First-principles data

formula & symmetry & system & theory & remark & result \\
\hline
monoclinic Hf₂S₃ & C2/m, No. 12 & - & DFT (r2SCAN) & - & density 7.62 g/cm³; energy relative to competing phases 4 meV per atom; atomisation energy per atom 6.10 eV/atom; DOS at the Fermi level 0.40 per eV per atom \\
trigonal SnGe₂As₃ & P3̄m1, No. 164 & - & optB86b-vdW & - & formation enthalpy 0.03 eV/atom \\
triclinic Cu₇GaAl₄ & P1̄, No. 2 & - & DFT (r2SCAN) & - & formation enthalpy -0.18 eV/atom \\
tetragonal Ti₃MoIr & I4mm, No. 107 & (103) facet & DFT (r2SCAN) & - & surface energy per unit area 2.39 J m-2 \\
monoclinic LaAgTe₂ & P2₁/c, No. 14 & no spin & r²SCAN+rVV10 & - & density 7.01 g/cm³; atomisation energy per atom 4.33 eV/atom \\
triclinic Pb₂Pa₂O₇ & P1, No. 1 & - & an optimally tuned hybrid (PBE-based) & - & tuned amount of Fock exchange in the short range 19.5 %; quadratic spread of the Wannier function used to tune the functional 4.40 Å² \\
triclinic TbCuW₂O₈ & P1̄, No. 2 & Mg interstitial defect (Mgᵢ) & the study of a defect (r²SCAN, against HSE06's band edges, with one trapped carrier's self-interaction removed) & - & mid-gap defect formation energy in the most favourable chemical-potential limit 2.77 eV; midgap interstitial formation energy E_form relative to the elemental phase -2.36 eV \\
trigonal Li₂Ca₃Zn₂P₄ & P3̄m1, No. 164 & - & hybrid DFT (HSE06) & - & calculated minimum direct band gap 1.56 eV \\
orthorhombic Cs₂Hg₃Se₄ & Ibam, No. 72 & (031) facet & r²SCAN+rVV10 & perhaps lowered by a distortion & surface energy per unit area 0.29 J m-2 \\
trigonal BaZnO₂ & P3₁21, No. 152 & - & r²SCAN+rVV10 & - & formation enthalpy -2.31 eV/atom \\
Ca4Co3O10 & P21/c & - & DFT (r2SCAN) & - & formation enthalpy -2.15 eV/atom \\
ScGaO3 & C2/m & - & derived from a search for surface states (r²SCAN) & - & semi-local surface gap normalised to the bulk value, Eg,surf/Eg,bulk 100 % \\
orthorhombic Pb₄Bi₂S₇ & Cmcm, No. 63 & - & hybrid DFT (HSE06) & - & calculated electronic band gap 1.08 eV \\
monoclinic HfVO₄ & C2/m, No. 12 & - & DFT (r2SCAN) & the magnetic order is undecided & magnetic moment per atom 0.00 Bohr magnetons per atom \\
monoclinic Ba₃Ge₂S₇ & P2₁/c, No. 14 & - & r²SCAN+rVV10 & - & magnetic moment per atom 0.00 Bohr magnetons per atom \\
Ba3Sm2WO9 & Immm & - & DFT (r2SCAN) & - & atomic volume 16.4 Å³/atom \\
hexagonal Y₂NpRu₃ & P6₃/mmc, No. 194 & - & DFT (r2SCAN) & - & formation enthalpy -0.46 eV/atom \\
orthorhombic HfCuGe & Pnma, No. 62 & (210) facet & the study of adsorption in HSE06+D4 (starting from r²SCAN's structures) & - & oxygen adsorption energy E_ads at the HSE06-D4 level -1.146 eV \\
rhombohedral Zr₂AsTe₂ & R3̄m, No. 166 & (0001) facet & r²SCAN+rVV10 & - & workfunction 5.06 eV \\
Aurivillius-phase SrBi₂Ta₂O₉ & Cmc2₁, No. 36 & - & hybrid DFT (HSE06) & - & electron Fermi-surface complexity factor calculated with the HSE06 hybrid functional 2.2; me* (HSE06, lightest direction) 0.38 m0; me* (HSE06, heaviest direction) 21.91 m0; minimum vertical separation between the two lowest conduction bands near the CBM (HSE06) 0.03 eV; assured HSE06 conduction-band complexity factor 2.2; assured conduction-band density of states effective mass at the HSE06 level 0.94 m0 \\
monoclinic Tb₂Pt₉Ge₃ & C2/c, No. 15 & (111) facet & DFT (r2SCAN) & - & surface energy per unit area 1.52 J m-2 \\
monoclinic Co₂FeO₄ & C2/c, No. 15 & - & r²SCAN+U+rVV10 & - & modulus of elasticity in shear 63 GPa \\
rhombohedral Sc₈Ti₉PtB₃₆ & R3̄m, No. 166 & - & DFT (r2SCAN) & - & density 4.60 g/cm³; energy relative to competing phases 28 meV per atom; atomisation energy per atom 6.55 eV/atom; DOS at the Fermi level 0.22 per eV per atom \\
PdZn3 & Pm-3m & - & DFT (r2SCAN) & - & formation enthalpy -0.35 eV/atom \\
NbMo4Ni4P4 & I4/m & - & DFT (r2SCAN) & - & bulk elastic modulus 249 GPa \\
Ga4Sb3N & P-43m & - & DFT (r2SCAN) & - & formation enthalpy 0.00 eV/atom \\
orthorhombic CuGePS & Pca2₁, No. 29 & - & r²SCAN+rVV10 & - & atomic volume 18.5 Å³/atom \\
tetragonal Sm₂O₂Te & I4/mmm, No. 139 & - & DFT (r2SCAN) & - & hole polaron level depth (ε_pol − E_VBM) 0.63 eV; hole self-trapping energy 0.025 eV \\
tetragonal Ca₂Pd₅As₂ & P4/mmm, No. 123 & - & DFT (r2SCAN) & - & formation enthalpy -0.76 eV/atom \\
cubic ZrNi₄Sn & F4̄3m, No. 216 & (100) facet & DFT (r2SCAN) & - & workfunction 3.82 eV \\
YNbN2 & P63/mmc & - & hybrid DFT (HSE06) & - & calculated minimum direct band gap 0.76 eV \\
Rb2MoSe4 & Pnma & - & G0W0 with the Bethe-Salpeter equation (from r²SCAN) & - & calculated optical gap E_opt from G_0W_0 plus the Bethe-Salpeter equation 1.79 eV; energy of the lowest-lying direct excitonic state at the G₀W₀+BSE level 1.79 eV; calculated excitonic binding energy entering the optical bandgap 0.39 eV \\